Simulation summary

- methylated amorphous SiO2 (a model of SiOCH), with 2.8 Si-CH3 and 1.4 OH per nm², imidazole adsorbed, 1.45 nm² cell: r2SCAN+rVV10 (remark: not checked against measurements; one patch of a glass that a learned potential made; the slab may have a lower form) adsorption energy for molecular (undissociated) adsorption, negative if favorable -1.08 eV
- surface-hydroxylated m-ZrO₂(1̄11) (4.5 OH_br/nm²), surface Zr atom (bonded to 7 O; 1.6 Å below the adsorbate-free surface's top heavy atom) beside reacted H2O2 (split into HO2 (on Zr) and H (on O)), coverage 0.75 × 10¹⁴ cm⁻²: PBEsol ΔSCF on r2SCAN+rVV10 geometries (remark: its lab check passed, but had no case like this; its calibration, in a metal, may not carry over; other products may be lower; less sure for a transition metal in a compound) E_B(Zr 3d5/2) (adsorbate-free surface E_vac = 0, calibrated to one experimental line) 185.62 eV
- clean Si-Co-Si trilayer-terminated CoSi₂(111), Si atom (in C8H21N2Si; bonded to H and 2 N, and to Co of the surface) of reacted SiH2(NEt2)2 (split into C8H21N2Si (on Co and Si) and H (on Co)), coverage 0.91 × 10¹⁴ cm⁻²: RPBE ΔSCF on r2SCAN+rVV10 geometries (remark: not checked against measurements; other products may be lower) core-level Si 2p3/2 binding-energy shift (relative to Si bonded to 2 H and 2 N in gaseous SiH2(NEt2)2, after adding the adsorbate-free surface's work function) -0.06 eV
- a-InGaZnO₄ with 6.9 OH/nm², reaction O-H* + SiH3(NiPr2) → O-SiH3* + HNiPr2 (first ligand exchange), surface cell area 1.16 nm²: rev-vdW-DF2//r2SCAN+rVV10 (remark: r2SCAN+rVV10 missed its lab check on barriers; a higher saddle may lie on the way; one patch of a glass that a learned potential made) activation barrier from the adsorbed state 0.44 eV, apparent activation energy (TS relative to the separated reactants) -0.34 eV, maximum uphill energy along the full pathway through desorption, from any state to any later one 0.44 eV
- a-In–Ga–Zn–O with cation ratio In:Ga:Zn = 1:3:6, O atom (bonded to 1 Ga and 2 Zn; 1.92 Å from the defect) at interstitial H (charge -1; as a hydroxyl; nearest metals Zn at 2.4 Å, Zn at 2.5 Å, Ga at 2.8 Å, Ga at 2.9 Å and Zn at 2.9 Å): r2SCAN meta-GGA (remark: such values missed their lab check; a learned potential made the glass; it may ionize in a larger cell; metals trap two of the electrons, and in HSE06 such forms are almost never as stable as charge +1) ¹⁷O NMR quadrupolar coupling parameter C_Q 3.82 MHz, asymmetry parameter η of the electric field gradient tensor 0.80
- Al₃Ru₂ in #139, N trapped at a vacancy of Al, energetically preferred Al site, 1 Al and 4 Ru in the coordination shell of N: r2SCAN meta-GGA (remark: rough, from a coarse k-mesh) relaxation volume -2.1 Å³
- gaseous MgCl(SMe)⁻, doublet, anion of: chloro(methanethiolato)magnesium: ωB97X-D3(BJ) Hirshfeld charge of the magnesium atom 0.01 e, Hirshfeld charge of the chlorine atom -0.49 e, Hirshfeld charge on the methanethiolato ligand -0.52 e, unpaired spin population on magnesium from Hirshfeld analysis 0.87, unpaired spin population on chlorine from Hirshfeld analysis 0.05, Hirshfeld spin population on the methanethiolato ligand 0.08
- gaseous AlH2(CF3), name: dihydrido(trifluoromethyl)aluminium: CCSD(T)//ωB97X-D3(BJ) (remark: not checked against measurements) ionization energy (adiabatic, cation rearranged) 9.73 eV, EA_v 0.59 eV, electron affinity E(optimized neutral) − E(optimized anion) 1.06 eV, vertical electron detachment energy of the anion 1.84 eV
- aqueous half-reaction [MoF2(OH)2(H2O)2] + e⁻ ⇌ [MoF2(OH)2(H2O)2]⁻: PBE0-D3(BJ)/SMD//B3LYP-D4 with 12 explicit outer waters (remark: the method's mean absolute error on like measurements is 0.19 V) standard potential E° vs. SHE -0.28 V
- ReCl₂ + Cl⁺ + 2e⁻ channel in the electron ionization of gas-phase ReCl₃: PBE0-D3(BJ)//ωB97X-D3(BJ) (remark: not checked against measurements) thermochemical reaction threshold ΔE(0 K) 16.30 eV
- the gas-phase dissociative electron attachment e⁻ + nacnac → CH3NC(CH3)CHC(CH3)N + CH3⁻, parent molecule: the neutral radical of the N,N'-dimethyl-2,4-pentanediiminato ligand: PBE0-D3(BJ)//ωB97X-D3(BJ) (remark: not checked against measurements) thermochemical reaction threshold ΔE(0 K) 3.05 eV
- amorphous In-Ga-Zn oxide (In:Ga:Zn = 5:1:3), O atom (bonded to 3 In and 1 Ga; 3.14 Å from the defect) at an O vacancy (charge 0; the missing O was bonded to 3 In and 1 Zn; nearest metals In at 1.7 Å, In at 1.8 Å, In at 2.7 Å, Zn at 2.7 Å and In at 3.6 Å): r2SCAN meta-GGA (remark: such values missed their lab check; a learned potential made the glass) ¹⁷O NMR quadrupolar coupling parameter C_Q -1.69 MHz, asymmetry parameter η of the electric field gradient tensor 0.34